{"compound": "AlFe₂", "space_group": "C2/m", "method": "DFT-r2SCAN", "average Bader volume per Fe atom [Å3]": 14.1, "average Bader volume per Al atom [Å3]": 9.3}